Calculated properties

crystal; space group; system; experimental value; theory; remark; result
B₄Fe₂NiPt; Pm; -2% (001) biaxial strain; -; SevenNet-l3i5 (machine-learned potential); -; "strain energy 8.835 meV atom⁻¹; mean in-plane stress σ_∥ (positive = tensile) -8.045 GPa"
Pu2C3-type lanthanum sesquicarbide; -; -; -; LAK; -; density of states within about 0.4 eV of the Fermi energy 0.588 states/eV per atom
2H-tungsten diselenide; -; -; band gap 1.2 eV (indirect); r2SCAN+rVV10; -; calculated E_gap 1.1 eV
zinc-blende ZnS; F-43m; +1.5% biaxial strain in the (001) plane; -; PET-OMat-S (machine-learned potential); -; "strain energy 2.470 meV atom⁻¹; mean in-plane stress σ_∥ (positive = tensile) 1.324 GPa"
HfSi4C3Ge2; I-4m2; -; -; MACE-MPA-0 (machine-learned potential); -; E_form 0.1 eV atom⁻¹
In₂N₅Sc₃; R-3m; +3% (0001) biaxial strain; -; PBE; -; calculated lowest direct band-gap energy E_dir 2.075 eV
MgZn2O3; P3m1; -; -; LDA; doubtful: it includes the strain energy of another functional's geometry; E_form -2.1 eV atom⁻¹
O₆SnSrTi₂; P4/mmm; at p = 8 GPa; -; PBEsol; doubtful; m_e* 0.58 m₀
AlGaIn₂O₆; R3; uniaxially strained by +3% along [0001], zero transverse strain; -; PBE; -; "⟨d_NN⟩ 1.985 Å; minimum first-shell distance around O 1.913 Å; maximum first-shell O–neighbour separation r_max 2.291 Å"
PtSe₂ (platinum diselenide); -; nanosheet, biaxial strain ε_∥ = +3%; -; GFN1-xTB (tight binding); without LO-TO splitting; highest-frequency Γ mode without LO–TO splitting 211 cm-1
PbSn₄; I-4m2; -; -; PBEsol; -; mean atomic volume 36 Å³/atom
CdZnSSe; Pmm2; -; -; LDA (VWN); -; m_e* 0.09 m₀
AsIn₆P₅; C222; -; -; SCAN; doubtful: it includes the strain energy of another functional's geometry; E_form -0.3 eV atom⁻¹
Sc2InGaO6; R-3; R-3 order with 100% unlike pairs; -; PBEsol; -; calculated E_gap 3.6 eV
CoFe₂Ni; P4/mmm; -1.5% uniaxial deformation along [100]; -; MEAM (force field); -; "strain energy 0.250 meV atom⁻¹; applied uniaxial stress (σ > 0 for tension) -0.458 GPa"
fcc copper; -; -; bulk modulus 140 GPa (fcc); r2SCAN; -; K_0 164 GPa